compound; theory; shortest interatomic distance to Zn at the top of the lowest hopping barrier [Å]; perpendicular height at the transition state for the most favourable hop, referenced to the clean surface's highest atom [Å]; Bader charge at the transition state of the lowest-barrier hop [e]; adatom local spin magnetic moment, magnitude, by Hirshfeld analysis at the saddle of the minimum-barrier hop [μB]
Au adatom on Zn(0001); r²SCAN+rVV10; 2.51; 2.12; -0.54; 0.00